DFT results

Q: What does HSE06 on r2SCAN geometries give for an In atom (bonded to 6 O; to 5 O without the defect; 2.94 Å from the defect) at an O vacancy holding two H (charge +2; as one H on metal and a hydroxyl; the missing O was bonded to 3 In; nearest metals In at 2.0 Å, In at 2.3 Å, In at 2.6 Å, In at 2.9 Å and In at 3.3 Å) in a-InGaZnO (In:Ga:Zn = 5:1:6) (remark: such values missed their lab check, which had only other elements; a learned potential made the glass)?
A: The nuclear quadrupole interaction constant C_Q(¹¹⁵In) is -209 MHz.

Q: What does r2SCAN+rVV10//rev-vdW-DF2 give for the reaction Cu(acac)* → Cu* + acac* on Al-terminated θ-CuAl2(001) (acac: acetylacetonate) (remark: this method puts whole depositions too far uphill; the surface itself rearranges)?
A: The ΔE_r (each adsorbed species calculated separately) is -0.40 eV.

Task: estimate the transition-state theory on HSE06-D3(BJ)//r2SCAN+rVV10 result for the reaction O-[C5H15N2Si]* + Hf(NMe2)4 → O-Hf(NMe2)3* + [C5H15N2Si]NMe2 (Hf(NMe2)4 = tetrakis(dimethylamido)hafnium) at a full inhibitor layer of tris(dimethylamino)(methyl)silane (bound by SiMe(NMe2)3 + H* → SiC5H15N2* + C2H7N; 1.4 per nm²) on amorphous SiO2 with 4.1×10¹⁴ OH/cm² (1.45 nm² surface unit cell, gas-phase pressure of 10 Pa) (remark: not checked against measurements; from a constrained structure, not a true saddle; one patch of a glass that a learned potential made; the slab has a lower form; the true top may be higher; with estimated vibrations).
Answer: log10 of the forward rate constant from the adsorbed state (s⁻¹) at 250 °C -7.1

Task: estimate the harmonic transition-state theory on rev-vdW-DF2 result for the reaction CH3CH(CH3)NC(CH3)(O)NCH(CH3)CH3* + O* → CH3CH(CH3)NC(CH3)(O)NC(CH3)CH3* + OH* on the Co(0001) surface (remark: this method missed its lab check on barriers).
Answer: 200 °C forward rate constant per site at unit coverages, log10(k/s⁻¹) 0.0, 300 °C forward rate constant per site at unit coverages, log10(k/s⁻¹) 2.2, 400 °C forward rate constant per site at unit coverages, log10(k/s⁻¹) 3.8 and log10(k_rev/s⁻¹) at 300 °C, per site at unit coverages 1.4

Q: What does r2SCAN-D4//PBE0-D3(BJ) give for the gas-phase reaction B(NMe2)2(OiPr) → B(NMe2)(OiPr) + NMe2 (remark: not checked against measurements)?
A: The BDE_298 is 413.8 kJ mol⁻¹.

Task: estimate the PBEsol at r2SCAN's lattice result for Se on Si's site next to interstitial H in diamond cubic Si in Fd-3m (charge +1, C3v symmetry).
Answer: H–Si bond length at the defect (64-site supercell, single k-point) 1.560 Å

Task: estimate the r2SCAN with HSE06 band edges result for substitutional boron on the nitrogen site (BN) in Al7ScN8 in #8 (chemically ordered alloy, host site 2a with 4-fold Al coordination, d_avg = 1.94 Å, in the growth limit that most favors the defect, μ_B = -0.7 eV and μ_N = -3.05 eV vs. the elements) (remark: the host itself is unstable; the chemical potentials are unsure; an unsure finite-size correction; not checked against measurements).
Answer: formation energy at the VBM for charge state +4 -2.51 eV and formation energy at the VBM for charge state +3 -1.12 eV

Task: estimate the HSE06 result for Cl on N's site in wurtzite InN in P63mc (remark: a further charge may be stable; this method missed its lab check).
Answer: maximum stable charge state 2 e and lowest stable net charge 0.00 e